First-principles data

## O at the Σ3 (112)[1-10] symmetric tilt grain boundary in fcc Ir, interstitial, 2.76 solute atoms per nm²
LAK + Landauer transport results
remark: the same calculation in r2SCAN missed its lab check on pure metals' clean boundaries; may not be converged
specific resistance added to the clean boundary's: -0.005 fΩ m²
specific resistance: 0.598 fΩ m²
mean electron reflection probability: 54.1 %
Landauer conductance per area: 0.9038 ×10¹⁵ S/m²

## Ru solute at the Σ17(410)[001] STGB in fcc Cu, substituting for Cu, 1.26 solute atoms per nm²
r2SCAN + Landauer transport results
remark: this method missed its lab check on pure metals' clean boundaries; what a magnetic solute adds depends strongly on the functional; the functionals differ on the solute's moment; may not be converged
specific resistance added to the clean boundary's: 0.121 fΩ m²
specific resistance: 0.250 fΩ m²
mean electron reflection probability: 22.1 %
Landauer conductance per area: 0.8836 ×10¹⁵ S/m²

## Ru-for-Ni substitution at the (101) twin boundary of MnP-structure NiSi, 0.99 solute atoms per nm²
PBEsol + Landauer transport results
remark: the same calculation in r2SCAN missed its lab check on pure metals' clean boundaries; a lower structure may exist; the solute hardly binds there; the solute's site lies off the boundary plane; may not be converged
specific resistance added to the clean boundary's: 0.37 fΩ m²
specific resistance: 1.97 fΩ m²
mean electron reflection probability: 55.5 %
Landauer conductance per area: 0.2814 ×10¹⁵ S/m²

## Zn at the Σ5 symmetric tilt GB in bcc W with boundary plane (210) and tilt axis [001], substituting for W, 1.11 solute atoms per nm²
r2SCAN + Landauer transport results
remark: this method missed its lab check on pure metals' clean boundaries; may not be converged
specific resistance added to the clean boundary's: 0.090 fΩ m²
specific resistance: 1.51 fΩ m²
mean electron reflection probability: 56.2 %
Landauer conductance per area: 0.3732 ×10¹⁵ S/m²